Calculated properties

r2SCAN predicts that Si$_{3}$Te$_{5}$Se (space group P2$_{1}$/c) (temperature: 300) has a lattice thermal conductivity in its best direction at 300 K by the Boltzmann equation in r2SCAN of 0.96 W/(m K), a mean lattice thermal conductivity with one isotope of each element at 300 K by the Boltzmann equation in r2SCAN of 0.85 W/(m K), a share of the heat-carrying phonons' scattering that is by four-phonon collisions at 300 K by the Boltzmann equation in r2SCAN of 10.1 %, a free path beyond which half of the heat is carried at 300 K by the Boltzmann equation in r2SCAN of 26.8 nm, a lattice thermal conductivity along a at 300 K by the Boltzmann equation in r2SCAN of 0.91 W/(m K) and a lattice thermal conductivity along b at 300 K by the Boltzmann equation in r2SCAN of 0.95 W/(m K).
r2SCAN predicts that Cu$_{2}$GaAlO$_{4}$ (space group R-3m) (temperature: 300) has a lattice thermal conductivity in its best direction at 300 K by the Boltzmann equation in r2SCAN of 63.66 W/(m K), a mean lattice thermal conductivity with one isotope of each element at 300 K by the Boltzmann equation in r2SCAN of 39.98 W/(m K), a share of the heat-carrying phonons' scattering that is by four-phonon collisions at 300 K by the Boltzmann equation in r2SCAN of 10.9 %, a free path beyond which half of the heat is carried at 300 K by the Boltzmann equation in r2SCAN of 149.8 nm, a lattice thermal conductivity along a at 300 K by the Boltzmann equation in r2SCAN of 27.08 W/(m K) and a lattice thermal conductivity along b at 300 K by the Boltzmann equation in r2SCAN of 27.08 W/(m K).
r²SCAN+rVV10 predicts that CuTeSeI (space group P2$_{1}$/c) (temperature: 300) has a lattice thermal conductivity in its best direction at 300 K by the Boltzmann equation in r2SCAN of 1.76 W/(m K), a mean lattice thermal conductivity with one isotope of each element at 300 K by the Boltzmann equation in r2SCAN of 1.13 W/(m K), a share of the heat-carrying phonons' scattering that is by four-phonon collisions at 300 K by the Boltzmann equation in r2SCAN of 10.4 %, a free path beyond which half of the heat is carried at 300 K by the Boltzmann equation in r2SCAN of 24.7 nm, a lattice thermal conductivity along a at 300 K by the Boltzmann equation in r2SCAN of 1.75 W/(m K) and a lattice thermal conductivity along b at 300 K by the Boltzmann equation in r2SCAN of 1.08 W/(m K).
r2SCAN predicts that Cs$_{3}$SrBiZrTe$_{3}$ (space group P2$_{1}$/c) (temperature: 300) has a lattice thermal conductivity in its best direction at 300 K by the Boltzmann equation in r2SCAN of 0.20 W/(m K), a mean lattice thermal conductivity with one isotope of each element at 300 K by the Boltzmann equation in r2SCAN of 0.19 W/(m K), a share of the heat-carrying phonons' scattering that is by four-phonon collisions at 300 K by the Boltzmann equation in r2SCAN of 17.6 %, a free path beyond which half of the heat is carried at 300 K by the Boltzmann equation in r2SCAN of 3.2 nm, a lattice thermal conductivity along a at 300 K by the Boltzmann equation in r2SCAN of 0.19 W/(m K) and a lattice thermal conductivity along b at 300 K by the Boltzmann equation in r2SCAN of 0.20 W/(m K).
r²SCAN+rVV10 predicts that TiGeO$_{4}$ (space group Cmmm) (temperature: 300) has a lattice thermal conductivity in its best direction at 300 K by the Boltzmann equation in r2SCAN of 31.36 W/(m K), a mean lattice thermal conductivity with one isotope of each element at 300 K by the Boltzmann equation in r2SCAN of 22.58 W/(m K), a share of the heat-carrying phonons' scattering that is by four-phonon collisions at 300 K by the Boltzmann equation in r2SCAN of 5.0 %, a free path beyond which half of the heat is carried at 300 K by the Boltzmann equation in r2SCAN of 29.7 nm, a lattice thermal conductivity along a at 300 K by the Boltzmann equation in r2SCAN of 16.08 W/(m K) and a lattice thermal conductivity along b at 300 K by the Boltzmann equation in r2SCAN of 19.12 W/(m K).
r2SCAN predicts that BeSnP2 (space group I-42d) (temperature: 300, grain: 20) has a lattice thermal conductivity in its best direction at 300 K by the Boltzmann equation in r2SCAN of 36.95 W/(m K), a mean lattice thermal conductivity with one isotope of each element at 300 K by the Boltzmann equation in r2SCAN of 42.16 W/(m K), a share of the heat-carrying phonons' scattering that is by four-phonon collisions at 300 K by the Boltzmann equation in r2SCAN of 6.6 %, a free path beyond which half of the heat is carried at 300 K by the Boltzmann equation in r2SCAN of 432.5 nm, a lattice thermal conductivity along a at 300 K by the Boltzmann equation in r2SCAN of 36.95 W/(m K) and a lattice thermal conductivity along b at 300 K by the Boltzmann equation in r2SCAN of 36.95 W/(m K).
r2SCAN gives beta-BeO a lattice thermal conductivity in its best direction at 300 K by the Boltzmann equation in r2SCAN of 300.39 W/(m K).
r2SCAN predicts that Sc$_{2}$O$_{2}$Te (space group P-3m1) (temperature: 300) (remark: without scattering by electrons) has a lattice thermal conductivity in its best direction at 300 K by the Boltzmann equation in r2SCAN of 8.95 W/(m K), a mean lattice thermal conductivity with one isotope of each element at 300 K by the Boltzmann equation in r2SCAN of 8.37 W/(m K), a lattice thermal conductivity along a at 300 K by the Boltzmann equation in r2SCAN of 8.95 W/(m K), a lattice thermal conductivity along b at 300 K by the Boltzmann equation in r2SCAN of 8.95 W/(m K) and a lattice thermal conductivity along c at 300 K by the Boltzmann equation in r2SCAN of 6.80 W/(m K).
r2SCAN gives delafossite CuCoO$_{2}$ (space group R-3m) (temperature: 300) a lattice thermal conductivity in its best direction at 300 K by the Boltzmann equation in r2SCAN of 110.87 W/(m K), a mean lattice thermal conductivity with one isotope of each element at 300 K by the Boltzmann equation in r2SCAN of 113.07 W/(m K), a share of the heat-carrying phonons' scattering that is by four-phonon collisions at 300 K by the Boltzmann equation in r2SCAN of 11.4 %, a free path beyond which half of the heat is carried at 300 K by the Boltzmann equation in r2SCAN of 132.6 nm, a lattice thermal conductivity along a at 300 K by the Boltzmann equation in r2SCAN of 110.25 W/(m K) and a lattice thermal conductivity along b at 300 K by the Boltzmann equation in r2SCAN of 110.25 W/(m K).
r²SCAN+rVV10 gives In$_{7}$Ir$_{9}$S$_{24}$ (space group R3) a lattice thermal conductivity in its best direction at 300 K by the Boltzmann equation in r2SCAN of 6.88 W/(m K).
r2SCAN predicts that RbAl3GeSb2 (space group Ama2) (temperature: 300) has a lattice thermal conductivity in its best direction at 300 K by the Boltzmann equation in r2SCAN of 0.94 W/(m K), a mean lattice thermal conductivity with one isotope of each element at 300 K by the Boltzmann equation in r2SCAN of 0.91 W/(m K), a share of the heat-carrying phonons' scattering that is by four-phonon collisions at 300 K by the Boltzmann equation in r2SCAN of 25.5 %, a free path beyond which half of the heat is carried at 300 K by the Boltzmann equation in r2SCAN of 4.7 nm, a lattice thermal conductivity along a at 300 K by the Boltzmann equation in r2SCAN of 0.94 W/(m K) and a lattice thermal conductivity along b at 300 K by the Boltzmann equation in r2SCAN of 0.90 W/(m K).
r2SCAN gives Y$_{2}$VO$_{4}$(PO$_{4}$) (space group I-4m2) (temperature: 300) a lattice thermal conductivity in its best direction at 300 K by the Boltzmann equation in r2SCAN of 11.36 W/(m K), a mean lattice thermal conductivity with one isotope of each element at 300 K by the Boltzmann equation in r2SCAN of 9.07 W/(m K), a share of the heat-carrying phonons' scattering that is by four-phonon collisions at 300 K by the Boltzmann equation in r2SCAN of 6.6 %, a free path beyond which half of the heat is carried at 300 K by the Boltzmann equation in r2SCAN of 30.7 nm, a lattice thermal conductivity along a at 300 K by the Boltzmann equation in r2SCAN of 7.91 W/(m K) and a lattice thermal conductivity along b at 300 K by the Boltzmann equation in r2SCAN of 7.91 W/(m K).
r2SCAN predicts that Cs$_{2}$AgIn$_{3}$Te$_{6}$ (space group C2/c) (temperature: 300) has a lattice thermal conductivity in its best direction at 300 K by the Boltzmann equation in r2SCAN of 0.27 W/(m K), a mean lattice thermal conductivity with one isotope of each element at 300 K by the Boltzmann equation in r2SCAN of 0.24 W/(m K), a share of the heat-carrying phonons' scattering that is by four-phonon collisions at 300 K by the Boltzmann equation in r2SCAN of 29.9 %, a free path beyond which half of the heat is carried at 300 K by the Boltzmann equation in r2SCAN of 11.9 nm, a lattice thermal conductivity along a at 300 K by the Boltzmann equation in r2SCAN of 0.27 W/(m K) and a lattice thermal conductivity along b at 300 K by the Boltzmann equation in r2SCAN of 0.26 W/(m K).
r2SCAN predicts that CaPt$_{3}$O$_{6}$ (space group Cmmm) (temperature: 300, grain: 1000) has a lattice thermal conductivity in its best direction at 300 K by the Boltzmann equation in r2SCAN of 50.34 W/(m K), a mean lattice thermal conductivity with one isotope of each element at 300 K by the Boltzmann equation in r2SCAN of 43.24 W/(m K), a share of the heat-carrying phonons' scattering that is by four-phonon collisions at 300 K by the Boltzmann equation in r2SCAN of 5.0 %, a free path beyond which half of the heat is carried at 300 K by the Boltzmann equation in r2SCAN of 165.4 nm, a lattice thermal conductivity along a at 300 K by the Boltzmann equation in r2SCAN of 42.24 W/(m K) and a lattice thermal conductivity along b at 300 K by the Boltzmann equation in r2SCAN of 35.36 W/(m K).
r²SCAN+rVV10 predicts that Mg$_{5}$Bi$_{2}$Sb$_{8}$ (space group I4$_{1}$22) (temperature: 300) has a lattice thermal conductivity in its best direction at 300 K by the Boltzmann equation in r2SCAN of 1.80 W/(m K), a mean lattice thermal conductivity with one isotope of each element at 300 K by the Boltzmann equation in r2SCAN of 1.65 W/(m K), a share of the heat-carrying phonons' scattering that is by four-phonon collisions at 300 K by the Boltzmann equation in r2SCAN of 9.5 %, a free path beyond which half of the heat is carried at 300 K by the Boltzmann equation in r2SCAN of 58.8 nm, a lattice thermal conductivity along a at 300 K by the Boltzmann equation in r2SCAN of 1.55 W/(m K) and a lattice thermal conductivity along b at 300 K by the Boltzmann equation in r2SCAN of 1.55 W/(m K).
r²SCAN+rVV10 predicts that Mg3HgPo4 (space group P-43m) (temperature: 300) has a lattice thermal conductivity in its best direction at 300 K by the Boltzmann equation in r2SCAN of 0.80 W/(m K), a mean lattice thermal conductivity with one isotope of each element at 300 K by the Boltzmann equation in r2SCAN of 0.80 W/(m K), a share of the heat-carrying phonons' scattering that is by four-phonon collisions in r2SCAN with dispersion forces at 300 K of 35 %, a free path beyond which half of the heat is carried at 300 K by the Boltzmann equation in r2SCAN of 7.6 nm, a lattice thermal conductivity along a at 300 K by the Boltzmann equation in r2SCAN of 0.80 W/(m K) and a lattice thermal conductivity along b at 300 K by the Boltzmann equation in r2SCAN of 0.80 W/(m K).